{"compound": "P-1 HfZrO4(001) [baddeleyite (001)] on Fd-3m C(100)", "method": "r²SCAN+rVV10 with HSE06 band edges", "hole barrier from HfZrO₄ into C [eV]": -3.19, "electron barrier from C into HfZrO₄ [eV]": -3.13}
{"compound": "LiF(100)/Cu₃NbS₄(100) stack", "method": "r²SCAN+rVV10 with HSE06 band edges", "hole barrier from LiF into Cu₃NbS₄ [eV]": -4.23, "electron barrier from Cu₃NbS₄ into LiF [eV]": 5.04}
{"compound": "Fm-3m SrF2(111) on P-31m PbSb2O6(11-20)", "method": "r²SCAN+rVV10 with HSE06 band edges", "hole barrier from SrF₂ into PbSb₂O₆ [eV]": -3.26, "electron barrier from PbSb₂O₆ into SrF₂ [eV]": 2.59}
{"compound": "hexagonal MoS₂(0001)/Ca₂SnO₄(010) stack", "method": "r²SCAN+rVV10 with HSE06 band edges", "hole barrier from MoS₂ into Ca₂SnO₄ [eV]": 0.919, "electron barrier from Ca₂SnO₄ into MoS₂ [eV]": -2.11}
{"compound": "Fm-3m BaF2(111) on P-3m1 ZrSe2(0001)", "method": "r²SCAN+rVV10 with HSE06 band edges", "hole barrier from BaF₂ into ZrSe₂ [eV]": -3.12, "electron barrier from ZrSe₂ into BaF₂ [eV]": 4.87}
{"compound": "CaO₂H₂(0001)/Cs₂O(0001) stack, coincidence cell 2", "method": "r²SCAN+rVV10 with HSE06 band edges", "hole barrier from CaO₂H₂ into Cs₂O [eV]": -3.82, "electron barrier from Cs₂O into CaO₂H₂ [eV]": 0.0540}
{"compound": "BaTe(100)/RbLaO₂(0001) stack", "method": "r²SCAN+rVV10 with HSE06 band edges", "hole barrier from BaTe into RbLaO₂ [eV]": -1.28, "electron barrier from RbLaO₂ into BaTe [eV]": -3.98}
{"compound": "ZnTe(110)/SiC(110) [F-43m] stack", "method": "r²SCAN+rVV10 with HSE06 band edges", "hole barrier from ZnTe into SiC [eV]": 0.976, "electron barrier from SiC into ZnTe [eV]": 0.787}
{"compound": "NaBr(100)/LaCuOSe(102) stack", "method": "r²SCAN+rVV10 with HSE06 band edges", "hole barrier from NaBr into LaCuOSe [eV]": -2.87, "electron barrier from LaCuOSe into NaBr [eV]": -0.153}
{"compound": "F-43m CdSe(110) on I-42d AgGaSe2(101)", "method": "r²SCAN+rVV10 with HSE06 band edges", "hole barrier from CdSe into AgGaSe₂ [eV]": -0.140, "electron barrier from AgGaSe₂ into CdSe [eV]": -0.139}
{"compound": "MgS(100)/ferroelectric orthorhombic HfO₂(100) stack", "method": "r²SCAN+rVV10 with HSE06 band edges", "hole barrier from MgS into HfO₂ [eV]": 2.11, "electron barrier from HfO₂ into MgS [eV]": -0.0977}
{"compound": "NdGaO₃(001)/LaGaO₃(100) stack", "method": "r²SCAN+rVV10 with HSE06 band edges", "remark": "4f levels left out", "hole barrier from NdGaO₃ into LaGaO₃ [eV]": 0.0622, "electron barrier from LaGaO₃ into NdGaO₃ [eV]": 0.233}
{"compound": "Fm-3m CaS(100) on P4/nmm LaCuOSe(102)", "method": "r²SCAN+rVV10 with HSE06 band edges", "hole barrier from CaS into LaCuOSe [eV]": -1.29, "electron barrier from LaCuOSe into CaS [eV]": -0.521}
{"compound": "SrMoO₄(001)/BeSe(110) stack", "method": "r²SCAN+rVV10 with HSE06 band edges", "hole barrier from SrMoO₄ into BeSe [eV]": -3.56, "electron barrier from BeSe into SrMoO₄ [eV]": -1.72}
{"compound": "Fm-3m CaS(100) on Fd-3m Ge(100)", "method": "r²SCAN+rVV10 with HSE06 band edges", "hole barrier from CaS into Ge [eV]": -2.62, "electron barrier from Ge into CaS [eV]": 0.103}
{"compound": "NaBr(110)/Si₂CN₄(100) stack", "method": "r²SCAN+rVV10 with HSE06 band edges", "hole barrier from NaBr into Si₂CN₄ [eV]": -0.124, "electron barrier from Si₂CN₄ into NaBr [eV]": -0.555}
{"compound": "CdTe(110)/SiC₂N₄(110) stack", "method": "r²SCAN+rVV10 with HSE06 band edges", "hole barrier from CdTe into SiC₂N₄ [eV]": 1.70, "electron barrier from SiC₂N₄ into CdTe [eV]": -2.57}
{"compound": "Fm-3m KH(100) on P-43m Cu3NbS4(110), fit 3", "method": "r²SCAN+rVV10 with HSE06 band edges", "hole barrier from KH into Cu₃NbS₄ [eV]": 0.00324, "electron barrier from Cu₃NbS₄ into KH [eV]": 1.93}
{"compound": "SnO₂(100)/orthorhombic SrZrO₃(001) stack", "method": "r²SCAN+rVV10 with HSE06 band edges", "hole barrier from SnO₂ into SrZrO₃ [eV]": 0.340, "electron barrier from SrZrO₃ into SnO₂ [eV]": -2.11}
{"compound": "hexagonal MoS₂(0001)/LaGaO₃(110) stack", "method": "r²SCAN+rVV10 with HSE06 band edges", "hole barrier from MoS₂ into LaGaO₃ [eV]": 1.40, "electron barrier from LaGaO₃ into MoS₂ [eV]": -2.66}
{"compound": "SrTiO₃(110)/GeSe(001) stack", "method": "r²SCAN+rVV10 with HSE06 band edges", "hole barrier from SrTiO₃ into GeSe [eV]": -2.61, "electron barrier from GeSe into SrTiO₃ [eV]": -0.608}
{"compound": "NaBr(100)/KNbO₃(100) stack", "method": "r²SCAN+rVV10 with HSE06 band edges", "hole barrier from NaBr into KNbO₃ [eV]": 0.278, "electron barrier from KNbO₃ into NaBr [eV]": 2.33}
{"compound": "BaCu₂Se₂(101)/Sb₂Te₂Se(0001) stack", "method": "r²SCAN+rVV10 with HSE06 band edges", "hole barrier from BaCu₂Se₂ into Sb₂Te₂Se [eV]": -0.0258, "electron barrier from Sb₂Te₂Se into BaCu₂Se₂ [eV]": 1.46}
{"compound": "MgI₂(0001)/WS₂(0001) stack", "method": "r²SCAN+rVV10 with HSE06 band edges", "hole barrier from MgI₂ into WS₂ [eV]": -1.31, "electron barrier from WS₂ into MgI₂ [eV]": 1.32}